Computed values

Task: estimate the PBEsol result for the band of the bend of OH bonded to Si (the 3rd highest in wavenumber of 3 such; one mode per cell) at the reacting site after the step O-H* + SiMe2(NMe2)2 → O-SiMe(NMe2)2* + CH4 on hydroxylated α-cristobalite SiO<sub>2</sub>(101) (single silanols, 4.9 OH/nm²) (1.6 nm² per periodic cell) (remark: such values missed their lab check in r2SCAN+rVV10; the product may have lower forms; less sure, as it couples to atoms that were held).
Answer: band position (harmonic approximation) 908 cm^-1

Q: What does HSE06 at r2SCAN's lattice give for the zirconium-hydrogen pair (Zr<sub>Hf</sub>–H<sub>i</sub>) in m-hafnium oxide (charge -1, C1 symmetry, local vibrational mode: the 3rd highest of 3)?
A: The harmonic wavenumber ν̃ is 990 cm^-1.

Q: What does PBEsol give for the band of the Si-H stretch of SiH bonded to three Si (4 modes per cell) at the reacting site after the step SiHCl3(g) → SiCl3* + H* (at two bonded surface atoms (bare Si and bare Si)) on H/Si(110) (H-capped everywhere but the reacting site) (1.3 nm² per periodic cell) (remark: the product may have lower forms)?
A: The harmonic vibrational frequency (intensity-weighted average) is 2103 cm^-1.

Task: estimate the r2SCAN+rVV10 result for the band of the antisymmetric Si-H stretch of SiH3 bonded to Si (one mode per cell) at the reacting site after the step SiH4(g) → SiH3* + H* (at the two atoms of one dimer (bare Si and bare Si)) on clean Si0.75Ge0.25(001)-2×1 (2.4 nm² per periodic cell) (remark: the product may have lower forms).
Answer: band position (harmonic approximation) 2216 cm^-1, Morse estimate of the anharmonic vibrational wave number 2140 cm^-1 and harmonic wavenumber after deuteration (H → D) 1602 cm^-1

Task: estimate the RPBE at r2SCAN's lattice result for a nitrogen dopant on an oxygen site in sapphire (alumina) (charge -1, C2 symmetry, local vibrational mode: the only one) (remark: its lab check passed, but had no case like this).
Answer: harmonic wavenumber ν̃ 946 cm^-1

Q: What does HSE06 at r2SCAN's lattice give for a vacancy of O next to interstitial H in monoclinic ZrO2 (P21/c) (charge +1, at a 3-fold site of O, C1 symmetry, local vibrational mode: the 2nd highest of 2) (remark: the H fills the vacancy)?
A: The harmonic wavenumber ν̃ is 1096 cm^-1.

Q: What does r²SCAN give for the germanium-silicon pair (Ge<sub>Si</sub>–Si<sub>N</sub>) in beta-silicon nitride (charge +3, Cs symmetry, local vibrational mode: the 3rd highest of 4, mostly of atoms other than the defect's Si, in a phonon gap) (remark: its lab check passed, but had no case like this; may lie within the host's longitudinal optical band)?
A: The harmonic wavenumber ν̃ is 765 cm^-1.

Task: estimate the r²SCAN result for C on Si's site next to interstitial H in 4H-SiC (P63mc) (4H polytype, charge 0, Cs symmetry, local vibrational mode: the 5th highest of 5, mostly of atoms other than the defect's H and C, in a phonon gap) (remark: its lab check passed, but had no case like this).
Answer: harmonic wavenumber ν̃ 674 cm^-1, wavenumber ν̃ in the harmonic approximation for ²H on the defect's H site 662 cm^-1, harmonic vibrational wavenumber after ¹²C → ¹³C isotopic substitution of the defect's C 674 cm^-1 and harmonic frequency with ¹³C replacing one ¹²C atom 1.10 Å from the defect's H 662 cm^-1

Q: What does ωB97X-D3(BJ) give for gaseous SnH2F⁻ (singlet, anion of: fluorodihydridotin)?
A: The harmonic vibrational wavenumber (mode 1 of 6, in increasing order) is 463 cm^-1, the harmonic vibrational wavenumber (mode 2 of 6, in increasing order) is 551 cm^-1, the harmonic vibrational wavenumber (mode 3 of 6, in increasing order) is 593 cm^-1, the harmonic vibrational wavenumber (mode 4 of 6, in increasing order) is 777 cm^-1, the harmonic vibrational wavenumber (mode 5 of 6, in increasing order) is 1577 cm^-1 and the harmonic vibrational wavenumber (mode 6 of 6, in increasing order) is 1586 cm^-1.

Task: estimate the PBEsol result for the band of the Ge-H stretch of GeH3 bonded to Si (one mode per cell) at the reacting site after the step GeH4(g) → GeH3* + H* (at the two atoms of one dimer (bare Si and bare Si)) on clean Si0.5Ge0.5(001)-2×1 (2.5 nm² cell) (remark: the product may have lower forms).
Answer: band position (harmonic approximation) 2082 cm^-1

Q: What does ωB97X-D3(BJ) give for gaseous VI2⁺ (triplet, cation of: vanadium diiodide)?
A: The harmonic vibrational wavenumber (mode 1 of 3, in increasing order) is 58 cm^-1, the harmonic vibrational wavenumber (mode 2 of 3, in increasing order) is 292 cm^-1 and the harmonic vibrational wavenumber (mode 3 of 3, in increasing order) is 378 cm^-1.

Task: estimate the r2SCAN+rVV10 result for the band of the Mo-Cl stretch of Cl bonded to Mo (mixed with the skeletal bend at Mo bonded to Cl and three O; one mode per cell) at the reacting site after the step O-H* + MoO2Cl2 → O-MoO2Cl* + HCl on Ge(100)-(2×1), with one OH and one H on each dimer, and every OH on the same side of the row (1.3 nm² cell) (remark: the product may have lower forms).
Answer: band position (harmonic approximation) 418 cm^-1 and harmonic wavenumber after deuteration (H → D) 418 cm^-1

Q: What does PBEsol give for the band of the bend of OH bonded to Sn (6 modes per cell) on hydroxylated rutile SnO2(110), with 4.7 terminal OH and 4.7 bridging OH per nm² (1.3 nm² per periodic cell) (remark: such values missed their lab check in r2SCAN+rVV10)?
A: The harmonic vibrational frequency (intensity-weighted average) is 921 cm^-1.